Calculated properties

crystal; space group; method; remark; result
Al2NP; No. 156; PET-OMAD-S (machine-learned potential); -; "VRH shear modulus G 45.01 GPa; VRH Young's modulus 118.8 GPa; c11 166.2 GPa; c12 75.66 GPa; c13 64.65 GPa; c33 263.1 GPa"
LiBi4Sb4InTe14; P2/m; MACE-MPA-0+D3(BJ) (machine-learned potential); -; "VRH shear modulus G 18.04 GPa; VRH Young's modulus 46.86 GPa; Γ-point frequency of the computational cell's topmost phonon branch 218.2 1/cm; isotropic Poisson ratio (VRH) 0.298; v_L (polycrystal) 2.987 km s⁻¹; aggregate shear-wave velocity V_S 1.601 km s⁻¹"
CoPtAl2; P4/mmm; SevenNet-0 (machine-learned potential); -; "VRH shear modulus G 35.61 GPa; VRH Young's modulus 99.81 GPa; c11 180.8 GPa; c12 151.5 GPa; c13 164.6 GPa; c33 218.2 GPa"
ordered Sc0.4In0.4Al0.2N; No. 160; PET-OMat-S (machine-learned potential); -; "VRH shear modulus G 111.9 GPa; VRH Young's modulus 279.9 GPa; c11 354.2 GPa; c12 123.1 GPa; c13 85.00 GPa; c33 389.1 GPa"
SnSiGeO6; P1; PBE; -; "VRH shear modulus G 20.13 GPa; VRH Young's modulus 49.43 GPa; Γ-point frequency of the computational cell's topmost phonon branch 969.4 1/cm; alloy formation enthalpy from the C2 parent compounds SnGe2O6 and SnSi2O6 5.133 meV/atom; isotropic Poisson ratio (VRH) 0.228; v_L (polycrystal) 3.864 km s⁻¹"
ScInGa2O6; No. 146; SevenNet-l3i5 (machine-learned potential); -; "VRH shear modulus G 65.99 GPa; VRH Young's modulus 174.1 GPa; c11 291.0 GPa; c12 148.1 GPa; c13 94.84 GPa; c33 218.2 GPa"
Zn4CdS3Se2; Cm; PET-OMat-S (machine-learned potential); -; "VRH shear modulus G 27.26 GPa; VRH Young's modulus 70.98 GPa; Γ-point frequency of the computational cell's topmost phonon branch 305.0 1/cm; alloy formation enthalpy from the Cm parent compounds Cd5S3Se2 and Zn5S3Se2 7.839 meV/atom"
Ga2TeSe; P-6m2; MACE-MPA-0+D3(BJ) (machine-learned potential); -; "VRH shear modulus G 19.01 GPa; VRH Young's modulus 47.23 GPa; c11 72.29 GPa; c12 23.09 GPa; c13 12.99 GPa; c33 43.61 GPa"
YScInN3; No. 12; PBEsol; -; "VRH shear modulus G 109.0 GPa; VRH Young's modulus 272.2 GPa; isotropic Poisson ratio (VRH) 0.248; v_L (polycrystal) 7.178 km s⁻¹; aggregate shear-wave velocity V_S 4.154 km s⁻¹"
GaAlAsSb; Pmm2; PBE+D3(BJ); -; "VRH shear modulus G 34.33 GPa; VRH Young's modulus 86.44 GPa"
FeNiSi2; No. 4; PBE; doubtful; "VRH shear modulus G 111.1 GPa; VRH Young's modulus 282.9 GPa; isotropic Poisson ratio (VRH) 0.273; v_L (polycrystal) 7.471 km s⁻¹; aggregate shear-wave velocity V_S 4.174 km s⁻¹; θ_D^el 619.9 K"
ordered Mg0.5Zn0.5GeO3; No. 8; SevenNet-0 (machine-learned potential); -; "VRH shear modulus G 55.71 GPa; VRH Young's modulus 143.2 GPa; Γ-point frequency of the computational cell's topmost phonon branch 805.9 1/cm; alloy formation enthalpy from the C2/m parent compounds MgGeO3 and ZnGeO3 0.139 meV/atom"